Computed values

diamond cubic Si in Fd-3m, interstitial Cu, charge +1; r2SCAN + T-matrix (remark: not checked against measurements; rough, as an atom is too loosely held to be harmonic); lowest phonon scattering resonance frequency (sharp or broad) from phase-shift analysis 1.9 THz
4H-SiC in P63mc, Ba on C's site, 4H polytype, hexagonal (h) C site, charge +2, 2 unpaired electrons; PBEsol (partly with r2SCAN force constants) + T-matrix (remark: not checked against measurements; the defect's scattering is probably a little low; a charged defect's resonance can depend on the cell's size; leaves out scattering by the defect's spin or reorientation; from a small supercell, whose images affect the defect strongly; sensitive to a small gap between the defect's levels); lowest phonon scattering resonance frequency (sharp or broad) from phase-shift analysis 2.2 THz
indium gallium zinc oxide (ZnInGaO₄) in R3m, rhombohedral, substitutional As impurity at the In site, ordered cell, defect charge +2; HSE06 (partly with r2SCAN force constants) + T-matrix (remark: not checked against measurements; the defect's scattering is probably a little low; a charged defect's resonance can depend on the cell's size; the real, disordered material conducts heat much less well); lowest phonon scattering resonance frequency (sharp or broad) from phase-shift analysis 2.6 THz